When CaCu₃Zn₂ in Amm2 is calculated with r²SCAN, the net magnetic moment μ is 0.00 μ_B/atom.

When Ni2Ge in Pnma is calculated with r²SCAN, the net magnetic moment μ is 0.00 μ_B/atom.

When Na₂HfWO₆ in R3̄ is calculated with HSE06, the net magnetic moment μ is 0.00 μ_B/atom.

We ran r²SCAN on MgGa₃ in I4/mmm and found that its net magnetic moment μ is 0.00 μ_B/atom.

When BaPb(CO3)2 in Pm is calculated with r²SCAN, the net magnetic moment μ is 0.00 μ_B/atom.

We ran HSE06 on HgInAlS₄ in I4̄ and found that its net magnetic moment μ is 0.00 μ_B/atom.

We ran rev-vdW-DF2 on HfSeS in P3m1 and found that its net magnetic moment μ is 0.00 μ_B/atom.

We ran r2SCAN+U+rVV10 on V₂OBr₄ in C2/m (remark: the magnetic order is undecided) and found that its net magnetic moment μ is 0.57 μ_B/atom.

When ScNb₄GaB₂ in I4/mcm is calculated with r²SCAN (remark: the magnetic order is undecided), the net magnetic moment μ is 0.16 μ_B/atom.

We ran r2SCAN+D4 on BiCO₂I₃ in P4/mmm and found that its net magnetic moment μ is 0.00 μ_B/atom.

When RbNbB₂O₆ in Pmn2₁ is calculated with r²SCAN, the net magnetic moment μ is 0.00 μ_B/atom.

We ran r2SCAN+rVV10 on HgCl4 in I4/m and found that its net magnetic moment μ is 0.00 μ_B/atom.

We ran r²SCAN on CsCuF4 in I4/mcm and found that its net magnetic moment μ is 0.00 μ_B/atom.

We ran r²SCAN on LiPSe₃ in C2/m and found that its net magnetic moment μ is 0.00 μ_B/atom.

When AlSiTe3 in P-31m is calculated with r2SCAN+rVV10, the net magnetic moment μ is 0.00 μ_B/atom.

When YAc₂ScO₆ in R3 is calculated with r²SCAN, the net magnetic moment μ is 0.00 μ_B/atom.